Computed values

At the PBEsol level, a thin (101)-oriented layer of Lu2BiO2 (ca. 7 Å thick, in the ordered crystal's own setting, outermost Lu sites occupied by Sc) (remark: doubtful) shows a work function Φ of 3.14 eV.

At the r2SCAN level, MnAlSi in I4mm shows an isotropic shear modulus μ (Hill approximation) of 154.4 GPa, an E_VRH of 364.1 GPa, an elastic constant C11 of 344.5 GPa, an elastic constant C12 of 110.8 GPa, an elastic constant C13 of 120.0 GPa and an elastic constant C33 of 313.2 GPa.

At the HSEsol level, Sc3Pd2Zn in P4/mmm shows a calculated bandgap energy of 0.00 eV.

At the r2SCAN level, the Zr2Ti3RuN6(010) surface in C2/m (film 4.6 angstroms in thickness) shows a density of states N(E) averaged over approximately EF ± 0.2 eV of 0.735 states/eV per atom.

At the vdW-DF3-opt1 level, a neutral Ca-on-Sn antisite in CaLaInSn in F-43m (32-atom cell) shows a density of states N(E) averaged over approximately EF ± 0.4 eV of 0.720 states/eV per atom.

At the r2SCAN+D3(BJ) level, I substituting for Te in Zr3Te2 in I4/mmm (1 in 10) shows a density of states N(E) averaged over approximately EF ± 0.4 eV of 0.572 states/eV per atom.

According to rSCAN, MgPd2Al2 in P-1 has a calculated bandgap energy of 0.00 eV.

At the r2SCAN+SOC level, a Sn-on-Ge substitution (site 1 of 2) in Ge3Si5 in I-42m (1 out of 24) shows a calculated maximum gap around the Fermi energy of 0.664 eV and a calculated electronic gap between occupied and empty levels of 0.664 eV.

According to HISS, Pb substituting for Li (site 1 of 2) in Li2ZnSnSe4 in Pc (1 in 8) has a calculated maximum gap around the Fermi energy of 1.411 eV, a calculated electronic gap between occupied and empty levels of 0.700 eV, a total magnetic moment per cell of 1 μB and a largest on-site spin moment of 0.170 μB. When undoped Li2ZnSnSe4 (monoclinic, Pc) is measured, the band gap is 1.87 eV.

According to HSE06, the (100) surface of BaAl2S4 in P4/nbm (7.7 Å film) has a calculated lowest direct bandgap of 4.515 eV. Experimentally, bulk BaAl2S4 (cubic, Pa-3) has a band gap of 4.1 eV.

According to r2SCAN+rVV10, a freestanding sheet of GeBiGaTe4 in C2/m (2L) has a conduction band minimum below the vacuum level of 4.58 eV.

According to r2SCAN, a Li-on-Co substitution in Na2CoSe2 in Ibam (1 out of 6) (remark: not the ground state) has a density of states N(E) averaged over approximately EF ± 0.4 eV of 0.325 states/eV per atom, an electron spin polarization in an energy window around EF of -40.75 %, a total magnetic moment per cell of 15.99 μB and a largest on-site spin moment of 2.447 μB.

At the HSE06 level, a neutral Ga-site vacancy (site 1 of 2) in In2GaP3 in R3 (pure-element reservoirs, 24-atom supercell) (remark: doubtful: it includes the strain energy of another functional's geometry) shows an E_form of 5.30 eV.

According to PBEsol, BaPd2PSb in Fmmm has a density of states N(E) averaged over approximately EF ± 0.4 eV of 0.450 states/eV per atom.

At the EAM (force field) level, Co4Pt4Ni in I4/mmm shows an elastic constant C44 of 88.70 GPa, a Poisson's ratio νH in the Hill approximation of 0.376, an isotropic aggregate VP of 4.374 km/s, a vt (polycrystal) of 1.952 km/s and a ΘD (elastic) of 281.8 K.

According to PBEsol, a neutral native Ba interstitial in Ba8Bi5Se in I-4 (supercell of 28 atoms) has a density of states N(E) averaged over approximately EF ± 0.4 eV of 0.080 states/eV per atom.